DFT results

initially clean asymmetric-dimer Si(100)-p(2×2) with HBr added to a coverage of 1.7 × 10¹⁴ cm⁻², recoil ejection of SiBr from the surface, single 18.89 eV recoil event, entire SiBr fragment knocked perpendicularly away from the surface, initially held by 3 Si–Si bonds with its Si atom 2.08 Å lower than the highest atom, lateral cell area 1.18 nm², 0 K | r2SCAN molecular dynamics | normal kinetic energy of SiBr at 72.46 fs: 9.67 eV | normal kinetic energy of SiBr at 84.42 fs: 9.07 eV | normal kinetic energy of SiBr at 96.98 fs: 8.63 eV | normal kinetic energy of SiBr at 110.08 fs: 8.35 eV | normal kinetic energy of SiBr at 123.28 fs: 8.20 eV